Simulation summary

AlGaCdSTe2Se [P1]
functional: DFT-PBEsol
electron effective mass m*: 0.18 m_0

ordered Sc0.25Ga0.25Al0.5N [P-42m]
functional: DFT (r2SCAN)
electron effective mass m*: 0.31 m_0

Zr2HfS3Se3 [P3m1]
functional: HSE06+D3(BJ)
electron effective mass m*: 0.54 m_0

Au3NbSe2Te2 [Cmm2]
functional: DFT (r2SCAN)
electron effective mass m*: 0.33 m_0

La2C2P4ClF [Pm]
functional: vdW-DF2
electron effective mass m*: 0.78 m_0

CaMgSe2 [Cmcm]
functional: LMBJ
remark: doubtful
electron effective mass m*: 0.65 m_0

GaYSe3 [P3m1]
functional: mBEEF
electron effective mass m*: 0.17 m_0

MgZn5TeSSe4 [Cm]
functional: r²SCAN+D3(BJ)
electron effective mass m*: 0.15 m_0

Ba2RbO6At [R-3]
functional: HISS+SOC
electron effective mass m*: 0.70 m_0

InScS2 [R-3m]
functional: DFT (LDA)
electron effective mass m*: 0.90 m_0

GaBNAs [P-6m2]
functional: rMGGAC
electron effective mass m*: 0.14 m_0

AgCuBeSiS4 [I-4]
functional: DFT (r2SCAN)
electron effective mass m*: 0.31 m_0